Calculated properties

- Cs$_3$TlIn$_2$O$_6$ [C2/m]: TM average volume per atom 17 Å³/atom
- KCd$_2$InSe$_4$ [I-42m], (001) biaxial strain, ε = +3%: hybrid DFT (HSE06) (remark: doubtful: it relaxed to a cell whose proportions differ from the given one's by over 8%) calculated smallest direct gap 1.472 eV, strain energy 3.436 meV atom⁻¹, direction-averaged in-plane stress σ$_{ip}$ (positive for tension) 0.573 GPa
- Pb$_2$SnSTe$_2$ [P3m1]: hybrid DFT (HSE06) calculated band gap 0.8 eV
- Sr$_4$H$_3$F$_5$ [P-43m]: DSH calculated band gap 8.1 eV
- Cu$_2$Al$_2$SeS$_3$ [Pm]: DFT (r2SCAN) harmonic mean of the directional hole effective masses 1.081 m_e, highest Γ-point phonon frequency of the simulation cell 500.4 1/cm, E$_{mix}$ (ref. CuAlSe$_2$ and CuAlS$_2$, both P42/m) 0.614 meV atom⁻¹
- Zn$_4$S$_2$SeTe [Amm2]: hybrid DFT (HSE06) (remark: without LO-TO splitting) highest optical phonon frequency at Γ 289 1/cm
- Cs$_2$LiInF$_6$ [P-3m1]: r2SCAN+rVV10 calculated band gap 6.6 eV
- W3Zn2CdAl6 [Fmmm]: DFT (LDA) (remark: doubtful: it includes the strain energy of another functional's geometry) E$_{mix}$ (ref. WZnAl$_2$ and WCdAl$_2$, both I4/mmm) 12.61 meV atom⁻¹